When yttrium nickel borocarbide (YNi₂B₂C) (space group #139) (-2% uniaxial deformation along [001]) is calculated with DFT-PBE, the density of states within about 0.2 eV of the Fermi level is 0.439 states/eV per atom, the energy relative to the unstrained cell is 2.244 meV/atom and the uniaxial stress, positive in tension is -3.328 GPa. We ran DFT-r2SCAN on NbSn2S6 (space group P-3m1) and found that its density of states within about 0.2 eV of the Fermi level is 0.257 states/eV per atom. We ran r2SCAN+rVV10 on RuIr₃Ni₂Si₃ (space group #156) (-1% uniaxial deformation along [0001]) and found that its density of states within about 0.2 eV of the Fermi level is 0.649 states/eV per atom. We ran DFT-PBE on AuCuSn₈ (space group #21) and found that its density of states within about 0.2 eV of the Fermi level is 0.455 states/eV per atom. When Ta₂O₄Se (space group #12) (external pressure of 6 GPa) is calculated with DFT (LDA), the density of states within about 0.2 eV of the Fermi level is 0.265 states/eV per atom. We ran DFT-PBEsol on EuGe2-type barium disilicide (external pressure of 1 GPa) and found that its density of states within about 0.2 eV of the Fermi level is 0.378 states/eV per atom. When B2 YRh (space group #221) (external pressure of 2 GPa) is calculated with DFT (LDA) (remark: doubtful), the density of states within about 0.2 eV of the Fermi level is 0.513 states/eV per atom and the mean Fermi velocity is 4.908 10⁵ m/s. We ran DFT-r2SCAN on TiCoCuAl (space group #99) and found that its density of states within about 0.2 eV of the Fermi level is 0.642 states/eV per atom and its mean Fermi velocity is 3.092 10⁵ m/s. We ran DFT-PBE on a 2D sheet of VMoSe₂Te₂ and found that its density of states within about 0.2 eV of the Fermi level is 0.521 states/eV per atom. We ran DFT-PBEsol on copper monosulfide (CuS) (space group #131) (-1.5% uniaxial deformation along [110]) and found that its density of states within about 0.2 eV of the Fermi level is 0.376 states/eV per atom, its mean Fermi velocity is 6.489 10⁵ m/s, its energy relative to the unstrained cell is 0.031 meV/atom and its uniaxial stress, positive in tension is -0.043 GPa. When ScAgO₃ (space group #221) (in the unit cell of LaAgO₃) is calculated with LAK (remark: doubtful), the density of states within about 0.2 eV of the Fermi level is 0.288 states/eV per atom. When Ru₃SnC (space group #221) (in the unit cell of Mn₃SnC) is calculated with DFT-r2SCAN, the density of states within about 0.2 eV of the Fermi level is 0.308 states/eV per atom. We ran optB86b-vdW on 1T-niobium ditelluride (space group #164) and found that its density of states within about 0.2 eV of the Fermi level is 0.675 states/eV per atom and its mean Fermi velocity is 4.364 10⁵ m/s. When NdAuPb (space group P63mc) is calculated with WC, the density of states within about 0.2 eV of the Fermi level is 5.649 states/eV per atom, the spin polarisation near the Fermi level is 94.68 % and the largest spin moment on one atom is 3.287 μB. When RuFe (space group #221) is calculated with WC, the density of states within about 0.2 eV of the Fermi level is 1.384 states/eV per atom, the mean Fermi velocity is 3.750 10⁵ m/s, the spin polarisation near the Fermi level is -14.20 % and the largest spin moment on one atom is 2.522 μB. We ran DFT-PBE on RuCuAl (space group Fmmm) and found that its density of states within about 0.2 eV of the Fermi level is 0.585 states/eV per atom.